crystal; case; theory; remark; reaction energy with each species adsorbed separately [eV]
SiH3OC(CF3)(CHC(CF3)(O))(ads) → SiH2OC(CF3)(CHC(CF3)(O))(ads) + H(ads) on Rh(100); -; rev-vdW-DF2; not checked against measurements; -1.14
CH3CH2OH* → CH3CH2O* + H* on Ir(111) at a MeCp precoverage of 1.9 nm⁻²; periodic surface cell of 1.61 square nanometres; r2SCAN+rVV10//rev-vdW-DF2; not checked against measurements; 0.09